NbRuC (space group P4/nmm) | GAM | DOS within ~0.4 eV of EF: 0.653 states/eV per atom
Nb4N5 (space group I4/m), B dopant on a N site (4-fold site), 1 out of 20 | r2SCAN+D3(BJ) | substitution energy E_sub: 3.11 eV